First-principles data

According to r²SCAN, Ir1 Mg2 Rh1 [Cm, No. 8] has a dNN(Rh–Ir) of 2.63 angstrom, a dNN(Mg–Rh) of 2.67 angstrom and a dNN(Mg–Ir) of 2.69 angstrom.
According to r2SCAN+rVV10, CsYScI6 [C2] has a dNN(Sc–I) of 2.93 angstrom, a dNN(Y–I) of 3.00 angstrom and a dNN(Cs–I) of 3.75 angstrom.
According to r²SCAN, La2 Pt1 Si3 [P6/mmm, No. 191] has a Si–Si nearest-neighbor distance of 2.38 angstrom, a dNN(Pt–Si) of 2.40 angstrom, a dNN(La–Pt) of 3.26 angstrom and a dNN(La–Si) of 3.26 angstrom.
According to r²SCAN, Bi3 Zr5 [P6_3/mcm, No. 193] has a Zr–Zr nearest-neighbor distance of 2.93 angstrom and a dNN(Zr–Bi) of 2.95 angstrom.
According to r²SCAN, NaSrMnH6 [F-43m] has a dNN(Mn–H) of 1.65 angstrom, a dNN(Na–H) of 2.62 angstrom and a dNN(Sr–H) of 2.62 angstrom.
At the r²SCAN level, K4 Na1 O12 U3 [Im-3m, No. 229] shows a dNN(U–O) of 1.90 angstrom, a dNN(Na–O) of 2.42 angstrom and a dNN(K–O) of 3.05 angstrom.
According to r2SCAN+rVV10, Ce1 Li1 Sb2 [P4/nmm, No. 129] has a dNN(Li–Sb) of 2.80 angstrom, a Sb–Sb nearest-neighbor distance of 3.07 angstrom and a dNN(Ce–Sb) of 3.26 angstrom.
At the r²SCAN level, Al16 Hf4 Ni3 [P4/mmm, No. 123] shows a dNN(Ni–Al) of 2.29 angstrom, an Al–Al nearest-neighbor distance of 2.60 angstrom and a dNN(Hf–Al) of 2.90 angstrom.
At the r²SCAN level, F6 Nb1 Tl1 [R-3, No. 148] shows a dNN(Nb–F) of 1.91 angstrom and a dNN(Tl–F) of 2.81 angstrom.
At the r²SCAN level, NbRhPdAu [I-4m2] shows a dNN(Nb–Pd) of 2.79 angstrom, a dNN(Nb–Rh) of 2.79 angstrom and a dNN(Rh–Au) of 2.79 angstrom.
At the r²SCAN level, Ba1 Ga2 Ni3 [P6/mmm, No. 191] shows a dNN(Ni–Ga) of 2.46 angstrom and a dNN(Ba–Ga) of 3.20 angstrom.
At the r2SCAN+U level, Fe1 Li2 O8 W2 [P-1, No. 2] shows a dNN(W–O) of 1.76 angstrom, a dNN(Li–O) of 1.99 angstrom and a dNN(Fe–O) of 2.04 angstrom.
At the r2SCAN+rVV10 level, Sr6RhIr [Amm2] shows a dNN(Sr–Ir) of 2.99 angstrom and a dNN(Sr–Rh) of 3.00 angstrom.
According to r2SCAN+rVV10, La2 Li3 Pa1 Se6 [C2/m, No. 12] has a dNN(Li–Se) of 2.79 angstrom, a dNN(Pa–Se) of 2.89 angstrom and a dNN(La–Se) of 3.00 angstrom.
According to r²SCAN, In1 Sn2 [C2/m, No. 12] has a Sn–Sn nearest-neighbor distance of 3.27 angstrom and an In–In nearest-neighbor distance of 3.29 angstrom.
At the r²SCAN level, RbTbO2 [R-3m] shows a dNN(Tb–O) of 2.33 angstrom and a dNN(Rb–O) of 2.92 angstrom.